DFT results

gaseous TaBr2, name: tantalum dibromide by binary-encounter-Bethe (BEB) theory on Hartree-Fock orbitals with an ωB97M-V threshold (remark: not checked against measurements; Hartree-Fock's electronic state may differ from DFT's; a ground state's spin is unsure) => total electron-impact ionization cross section at 50 eV 13.6 Å², total electron-impact ionization cross section at 70 eV 13.6 Å², total electron-impact ionization cross section at 100 eV 12.6 Å², total electron-impact ionization cross section at 200 eV 9.47 Å², total electron-impact ionization cross section at 500 eV 5.33 Å², total electron-impact ionization cross section at 1000 eV 3.18 Å²
bare m-HfO2(-111) surface, surface Hf atom (bonded to 6 O, and to N of the adsorbate; 0.9 Å below the adsorbate-free surface's top heavy atom) beside reacted SiH2(NHtBu)2 (split into C4H12NSi (on Hf and O) and C4H10N (on Hf)), 0.76 nm⁻² coverage by r2SCAN ΔSCF on r2SCAN+rVV10 geometries (remark: its lab check passed, but had no case like this; its calibration, in a metal, may not carry over; other products may be lower; less sure for a transition metal in a compound) => Hf 4f7/2 core-level binding energy (CLBE, from the surface's pre-adsorption vacuum level, aligned to one measured peak) 21.84 eV
the product complex of the gas-phase ligand exchange WOCl4 + AlH(CH3)2 → WH(O)Cl3 + Al(CH3)2Cl, singlet by ωB97X-D3(BJ) => entropy change from the isolated reactants at 298 K and 1 bar -165.5 J/(mol K), length of the extra chlorine-aluminum bond connecting the two reaction partners 2.34 angstrom, Mayer bond order of the additional Cl–Al bond between the two reactants 0.54, Hirshfeld charge of the first reactant fragment 0.01 e
tungsten interstitial in amorphous Ta36Si14N50, initially placed in the largest voids and relaxed, averaged over sites by r2SCAN (remark: a learned potential made the glass) => QTAIM charge of W at the equilibrium position 1.13 e, Bader atomic volume of W in the relaxed resting position 14.9 Å3, magnetic moment on W at its relaxed site 0.0 Bohr magnetons, first-neighbour distance of the W atom at its local energy minimum 2.04 angstrom
an O vacancy in amorphous In-Ga-Zn oxide (In:Ga:Zn = 5:1:3), mean over samples by HSE06 (remark: a learned potential made the glass; not checked against measurements) => long-range migration barrier from the lowest-energy site, charge state +2 1.42 eV
GaEt3 adsorbed on Si(100)-(2×1), with one Cl on each dimer atom, coverage 0.85 per nm², reacted: split into GaC4H10Cl (with Cl from the surface, unbound) and C2H5 (on Si), 1 Ga-C bond opened by ωB97M-V//r2SCAN+rVV10 (remark: not checked against measurements; other products may be lower) => reactive adsorption energy relative to the gas-phase molecule (negative = exothermic) -1.50 eV
(111) surface of aluminum carrying 0.9 H per nm² on the terrace, etch step *AlH + *H → AlH2(g) (the Al is an adatom, and takes H from the terrace), surface unit cell of 1.10 nm² by r2SCAN+rVV10 (remark: not checked against measurements; the saddle may be that of another motion) => barrier height measured from the initial state of the reaction path 0.15 eV, backward barrier from the adsorbed product state 0.61 eV
Ag segregated at the Σ7 (21-30)[0001] symmetric tilt grain boundary in hcp Ru, area per solute atom of 0.61 nm² by r2SCAN (remark: only its sign was checked against measurements; the host has moments that may be an artifact) => ΔW_sep per solute atom (Rice-Wang), as-cleaved solute site, negative for embrittlement -0.47 eV, change in work of separation per unit area (solute left in its as-cleaved position) -0.12 J m-2
polar orthorhombic (Pca21) Hf0.5Zr0.5O2 with C on 6.25% of the cation sites, stress-free, one quasi-random Hf15Zr15C2O64 cell, single domain, axis 1 the long one and 3 along the polarization as counted from fluorite by LDA (remark: not checked against measurements) => stiffness tensor element c11 374 GPa, stiffness tensor element c22 368 GPa, stiffness tensor element c33 379 GPa, stiffness tensor element c23 132 GPa, stiffness tensor element c13 129 GPa, stiffness tensor element c12 146 GPa
the gas-phase dissociative ionization e⁻ + SOCl2 → SOCl + Cl⁺ + 2 e⁻ by ωB97M-V//ωB97X-D3(BJ) (remark: not checked against measurements) => thermochemical threshold at 0 K 15.15 eV
prereaction complex for gas-phase formation of Ir(HCOO)(CO)3 and CH3CHCH2 from Ir(CH2CHCH2)(CO)3 and HCOOH by protonolysis, multiplicity: singlet by ωB97M-V//ωB97X-D3(BJ) (remark: not checked against measurements) => 298 K enthalpy referenced to the isolated reactants -24.6 kJ/mol
clean Mo(110) surface, reaction CF3C2H4SH → C3H4F3S* + H* (by S-H scission), 1.12 nm² surface unit cell by optB88-vdW//r2SCAN+rVV10 (remark: not checked against measurements) => energy of the adsorbed products relative to the separated reactants -3.21 eV
anion dissociation (Ti(SiH3)Cl3⁻ → Ti(SiH3)Cl2 + Cl⁻, gas phase) by ωB97M-V//ωB97X-D3(BJ) (remark: not checked against measurements; unsure, as CCSD(T) disagrees) => D(0 K) 3.38 eV
Σ37 (610)[001] symmetric tilt grain boundary in CsCl-type IrAl by r2SCAN => minimum Al-Al internuclear distance 2.61 angstrom, shortest Al–Ir interatomic distance 2.46 angstrom, minimum Ir-Ir internuclear distance 2.61 angstrom
amorphous In-Ga oxide (In:Ga = 1:1), In atom (with a share of the trapped electrons; neighbours O at 2.06, 2.12, 2.12 and 2.42 Å; nearest metal In at 3.03 Å; 1.76 Å from the defect) at an O vacancy (charge 0; the missing O was bonded to 3 In; nearest metals In at 1.8 Å, In at 2.0 Å, In at 2.0 Å, Ga at 3.2 Å and In at 3.6 Å) by r2SCAN (remark: such values missed their lab check, which had only other elements; a learned potential made the glass) => ¹¹⁵In quadrupolar coupling constant C_Q 277 MHz, quadrupole asymmetry parameter η 0.36
reaction Al(N(CH3)2)2(CH3)* → Al(N(CH3)2)2* + CH3* on Al-terminated Al3Ti(110) by optB88-vdW//rev-vdW-DF2 (remark: the same calculation in rev-vdW-DF2 missed its lab check) => forward activation barrier from the adsorbed reactant 0.78 eV, apparent activation barrier, referenced to the gas-phase reactant -1.86 eV
hydroxylated monoclinic ZrO2(-111), with 4.5 bridging OH per nm², O atom (bonded to H and C, and to Zr of the surface; donating an H bond to O) of intact adsorbed HCOOH, coverage 0.75 per nm² by r2SCAN ΔSCF on r2SCAN+rVV10 geometries (remark: not checked against measurements; at best metastable, as a reacted form is lower; a bond of the surface opens) => O 1s core-level shift (CLS) from the O with H and C as bonded neighbors in an isolated HCOOH molecule -3.46 eV, initial-state part of the O 1s shift (relative to O bonded to H and C in gaseous HCOOH) -1.34 eV, final-state (screening) part of the O 1s shift (relative to O bonded to H and C in gaseous HCOOH) -2.12 eV
a-InGaZnO4 (cooling rate 270 K/ps), Zn atom (bonded to 4 O; to 5 O without the defect; 3.82 Å from the defect) at an O vacancy (charge +2; the missing O was bonded to 1 In, 1 Ga and 1 Zn; nearest metals Zn at 2.1 Å, In at 2.5 Å, Ga at 3.0 Å, Ga at 3.1 Å and Ga at 3.5 Å) by HSE06 on r2SCAN geometries (remark: such values missed their lab check; a learned potential made the glass) => C_Q (e²qQ/h) of ⁶⁷Zn -21.3 MHz
ferroelectric lithium metatantalate, Ni_i by HSE06 (remark: a lower state may be missing; less sure for a partly filled d or f shell; a charge may not be stable; the host's gap is unsure; this method missed its lab check) => charge-state transition level (+/0) referenced to the VBM 4.67 eV, donor ionization energy (+/0) 0.81 eV
zinc blende GaN with Er on 16.7% of the cation sites, stress-free, one quasi-random Ga40Er8N48 cell by r2SCAN (remark: not checked against measurements) => energy above the wurtzite phase 44.3 meV per formula unit
gas-phase dissociative ionization e⁻ + Ta(OEt) → Ta + OEt⁺ (rearranged) + 2 e⁻ by CCSD(T)//ωB97X-D3(BJ) (remark: not checked against measurements; includes a large, rough spin-orbit shift; spin-contaminated; an atom's spin-orbit lowering may be too small) => thermochemical threshold at 0 K 10.77 eV
the gas-phase dissociative electron attachment e⁻ + Al(OMe)3 → Al(OMe)2⁻ + OCH3 by CCSD(T)//ωB97X-D3(BJ) (remark: not checked against measurements) => thermochemical threshold at 0 K 3.45 eV
single N-for-O substitution in an amorphous oxide with cation composition In:Ga:Zn = 3:1:2, O site with bonds of 1.88 Å to Ga, 2.01 Å to Zn, and 2.10 and 2.16 Å to In before substitution by HISS (remark: a learned potential made the glass; not checked against measurements, and a related check on crystals missed; a single hole may be bound too weakly; one site in one model; may include the glass's own relaxation) => donor ionization energy (+/0) -0.07 eV, charge-state transition level (0/-) under the CBM 1.51 eV, charge-state transition level (+/0) referenced to the VBM 3.13 eV, acceptor ionization energy (0/-) 1.55 eV
a-Al2O3 (7.2 OH/nm²), MoCl5 adsorbed on a full inhibitor layer of CF3COOH (bound by CF3COOH + OH* → C2O2F3* + H2O; 3.6 per nm²), 1.11 nm² supercell, gas pressure 10 Pa by transition-state theory on HSE06-D3(BJ)//r2SCAN+rVV10 (remark: not checked against measurements; one patch of a glass that a learned potential made; the slab has a lower form; with estimated vibrations) => log10 of the fractional coverage of physisorbed or chemisorbed intact molecules in equilibrium with the gas at 400 °C, not counting reactions -10.4
nickel monosilicide (space group Pnma), vacancy-assisted lithium migration, at a Si lattice site with a paired Si vacancy, cell axes ordered b < a < c by r2SCAN (remark: not checked against measurements) => Eb(solute–vacancy), with Eb > 0 for attraction -0.14 eV
a free-standing (011) film of 10 cation layers cut from monoclinic (P21/c) Hf0.5Zr0.5O2, Hf and Zr in alternate planes, bare by r2SCAN+rVV10 (remark: not checked against measurements) => effective coordination number (ECN) in cation layer 1 from the surface, top and bottom averaged 5.25, effective coordination number (ECN) in cation layer 2 from the surface, top and bottom averaged 6.45, effective coordination number (ECN) in cation layer 3 from the surface, top and bottom averaged 6.8, effective coordination number (ECN) in cation layer 4 from the surface, top and bottom averaged 6.75, effective coordination number (ECN) in cation layer 5 from the surface, top and bottom averaged 6.8
quartz (silicon(IV) oxide) (space group P3_221), C_Si-Al_Si pair, charge +1, spin 1, about C1 symmetry, nucleus: Si with 4 O at 1.59 to 1.68 Å, 4.41 Å from the atom with the most spin by r2SCAN on HSE06 geometries (remark: the isotropic part lacks core polarization) => ²⁹Si isotropic hf coupling (Axx + Ayy + Azz)/3 12.5 MHz, ²⁹Si dipolar hyperfine coupling T (A∥ = a_iso + 2T) 0.26 MHz
Heusler ScNi2Sn (space group Fm-3m), r2SCAN structure by r2SCAN + Boltzmann transport with a constant mean free path (remark: this method missed its lab check) => apparent carrier density 1/(e·abs(⟨RH⟩)) at 295 K 3.09 ×10²² cm⁻³, μH/λ at 295 K (mean free path λ in nm) 1.55 cm2/V·s
bare Cu(111), reaction HfCp(NMe2)3 → C11H22HfN3* + H* (by C-H scission; HfCp(NMe2)3 = (cyclopentadienyl)tris(dimethylamido)hafnium) at a full inhibitor layer of 1,2,4-triazole (bound by triazole → C2H2N3* + ½ H2; 5.4 per nm²), 1.48 nm² cell, gas at 10 Pa by transition-state theory on r2SCAN+rVV10 (remark: not checked against measurements; an unconfirmed saddle; the inhibitors move aside, over an unknown barrier; with estimated vibrations) => Ea(from adsorbed state, 250 °C) in the Arrhenius rate law 1.30 eV, base-10 logarithm of the Arrhenius A factor for reaction from the adsorbed precursor state in s⁻¹ at 250 °C 13.1, log k (base 10, k in s⁻¹) for the surface reaction from the adsorbed state at 250 °C 0.6, log10(k_−1/s⁻¹) for the reverse step at 250 °C -1.6, log10 of the probability of reaction per gas-surface collision at 250 °C -5.7
amorphous ZrO2 film on amorphous Al2O3, Zr atom (bonded to 6 O at 2.01 to 2.45 Å; 2.2 Å from the defect's centre; 2.8 Å into the amorphous ZrO2 from the interface) at an O vacancy (charge 0; 1.7 Å into the amorphous ZrO2 from the interface) in a stack by HSE06 ΔSCF (remark: atoms' shifts narrowly missed their lab check; one small model of the interface) => ΔEB(Zr 3d) relative to the same atom in the defect-free system -0.66 eV
Ge(NH2)2⁺ + NH2 + 2e⁻ channel in electron ionization of gas-phase Ge(NH2)3 by ωB97M-V//ωB97X-D3(BJ) (remark: not checked against measurements) => thermochemical threshold at 0 K 10.08 eV
untwisted (0°) bilayer of HfS2 atop ZrS2 with the stacking sequence AbC AbC, stacking notation starts at the bottom, capitals mark anions, common in-plane lattice imposed on the layers by r2SCAN+rVV10 (remark: not checked against measurements) => spacing of the atomic planes bounding the van der Waals gap 3.010 angstrom, electrostatic potential of the top vacuum region relative to the bottom one 25.4 mV, interlayer shear mode frequency in the rigid-layer approximation 18.5 cm-1, interlayer breathing mode frequency in the rigid-layer approximation 36.1 cm-1, interlayer charge transfer (electrons moved from the lower to the upper layer) -0.72 ×10¹² cm⁻²